First-principles data

crystal; space group; system; theory; distance from the Br atom to its nearest neighbour, Ge (charge +1) [Å]; displacement of the Br atom from the lattice site (charge +1) [Å]; distance from the Br atom to its nearest neighbour, Ge (charge -1) [Å]; displacement of the Br atom from the lattice site (charge -1) [Å]
Ge4Se3S; P-1; Br(Se), ordered alloy, Wyckoff position 2i, coordinated by 3 Ge at an average distance of 2.56 Å; r2SCAN+rVV10; 2.65; 0.09; 2.63; 0.07